Computed values

amorphous indium gallium zinc oxide with an atomic ratio of In:Ga:Zn = 1:2:1, O atom (neighbours Ga at 1.82 Å (which has 4 O), Ga at 1.89 Å (4 O), Ga at 2.23 Å (5 O); 3.09 Å from the defect) at an O vacancy holding one H (charge -1; as H on metal; the missing O was bonded to 1 In and 2 Zn; nearest metals Zn at 1.7 Å, Zn at 1.9 Å, In at 2.3 Å, Ga at 3.3 Å and Ga at 3.7 Å) by r2SCAN ΔSCF (remark: not checked against measurements; a learned potential made the glass; metals trap two of the electrons, and in HSE06 such forms are almost never as stable as charge +1; without the cell's charged background, about 0.2 eV higher per unit of positive charge) → core-level O 1s binding-energy shift (relative to its element's mean in the defect-free film) 0.49 eV
monoclinic Ga₂O₃, Br on the O site (BrO), charge +1, on the O site with 3 Ga at 1.84 to 1.94 Å, atom: O with 4 Ga at 1.89 to 2.08 Å, 3.0 Å from the defect by HSE06 ΔSCF on r2SCAN geometries (remark: such values missed their lab check) → core-level O 1s binding-energy shift (relative to the same site in the perfect crystal) 0.51 eV, core-level O 1s binding-energy shift (relative to the mean over O's sites in the perfect crystal) 0.61 eV
amorphous Ga-Zn-O with Ga:Zn = 1:5, O atom (neighbours Ga at 1.83 Å (which has 4 O), Zn at 1.90 Å (4 O), Zn at 2.09 Å (3 O); 2.58 Å from the defect) at an O vacancy with one H 2.1 Å away (charge -1; as H on metal; the missing O was bonded to 1 Ga and 2 Zn; the metals nearest to the vacant site are Ga at 1.4 Å, Zn at 1.7 Å, Zn at 1.7 Å, Zn at 2.9 Å and Ga at 3.2 Å) by r2SCAN ΔSCF (remark: not checked against measurements; a learned potential made the glass; metals trap two of the electrons, and in HSE06 such forms are almost never as stable as charge +1; without the cell's charged background, about 0.2 eV higher per unit of positive charge) → core-level O 1s binding-energy shift (relative to its element's mean in the defect-free film) -0.60 eV
α-cristobalite SiO2(101) with 4.9 single silanols per nm², O atom (in a molecule with no bond to the surface; bonded to C; one of 2 alike) of intact adsorbed RuCpEt(CO)2, coverage 0.61 per nm² by PBEsol ΔSCF on r2SCAN+rVV10 geometries (remark: not checked against measurements) → core-level O 1s binding-energy shift (relative to O bonded to C in gaseous RuCpEt(CO)2) 0.25 eV